* Bi2Sc6SbS3 (C2/m): MACE-MPA-0 (machine-learned potential) (remark: without LO-TO splitting) top zone-centre optical mode 284 1/cm
* TiHf2Sb (P4/mmm): PET-OMat-S (machine-learned potential) (remark: without LO-TO splitting) top zone-centre optical mode 195 1/cm
* VNbMgO2F8 (Cm), under uniaxial strain of +3.6% in the [100] direction: HSE06+D3(BJ) (remark: without LO-TO splitting) top zone-centre optical mode 1177 1/cm
* TiSiC2 (P-4m2), uniaxially strained by +2% along [001], zero transverse strain: DFT (PBEsol) (remark: without LO-TO splitting) top zone-centre optical mode 797 1/cm